Simulation summary

Calculations on a missing Se atom in Be2SeS [I-42d, No. 122] with r2SCAN with HSE06 band edges (remark: further charges may be stable) yield an emission width at 300 K (hole capture at charge +1) of 0.56 eV.